First-principles data

crystal  space group  case  method  remark  result  experiment
GeSiAs2Cl2  C2  -  PBE+D3(BJ)  doubtful  hole mass (harmonic mean over directions) 0.761 m_e  -
ordered Ga0.4Al0.6P0.4As0.6  Imm2  under biaxial strain of -3% in the (100) plane, other dimensions fixed  DFT-PBE  -  hole mass (harmonic mean over directions) 0.244 m_e; energy relative to the unstrained cell 23.70 meV/atom; mean in-plane stress, positive in tension -5.906 GPa  -
ordered AlP0.8As0.2  Imm2  -1% axial strain in the [100] direction  DFT-PBEsol  -  hole mass (harmonic mean over directions) 0.425 m_e; energy relative to the unstrained cell 0.816 meV/atom; uniaxial stress, positive in tension -1.218 GPa  -
TiGe2O6  C222  -  DFT-r2SCAN  doubtful  hole mass (harmonic mean over directions) 3.192 m_e  -
AlGa6N7  C2/m  under biaxial strain of +1% in the (100) plane  DFT-r2SCAN  doubtful  hole mass (harmonic mean over directions) 0.770 m_e  -
carbon  Ia-3  under biaxial strain of +2.4% in the (110) plane  SCC-DFTB (tight binding)  -  hole mass (harmonic mean over directions) 0.631 m_e  unstrained C (diamond, Fd-3m): hole mass 0.75 m_e (300 K, density-of-states)
Ca3SnI8  P3m1  -0.5% biaxial strain in the (0001) plane  rev-vdW-DF2  doubtful  hole mass (harmonic mean over directions) 2.190 m_e  -
ZnAl2Se4  I-42m  -  DFT-PBE  doubtful  hole mass (harmonic mean over directions) 0.415 m_e  -
WMoS2Se2  P3m1  +0.5% biaxial strain in the (0001) plane  optB88-vdW  -  hole mass (harmonic mean over directions) 0.745 m_e  -
ordered Ge0.6Si0.4  R3m  under biaxial strain of -2.4% in the (0001) plane  DFT (LDA)  doubtful: the gap is so narrow that the bands may be inverted  hole mass (harmonic mean over directions) 0.098 m_e  -
calcium hydride iodide  -  isolated sheet  DFT-PBEsol  doubtful  hole mass (harmonic mean over directions) 0.620 m_e  -
SrBPF10  P-62m  -  DFT-PBE  doubtful  hole mass (harmonic mean over directions) 5.091 m_e  -
Al2Ga4P3Sb3  P-4m2  -1.2% axial strain in the [110] direction  DFT-PBE  doubtful: the gap is so narrow that the bands may be inverted  hole mass (harmonic mean over directions) 0.091 m_e  -
rock-salt cesium fluoride  Fm-3m  at a pressure of 1 GPa  WC  -  hole mass (harmonic mean over directions) 1.813 m_e  -
ordered SnS1.5Se0.5  P3m1  under biaxial strain of -1% in the (0001) plane  PBE+D3(BJ)  doubtful: the gap is so narrow that the bands may be inverted  hole mass (harmonic mean over directions) 0.554 m_e  -
Hf2PbCaO6  P4/mmm  -  DFT-PBEsol  doubtful  hole mass (harmonic mean over directions) 1.808 m_e  -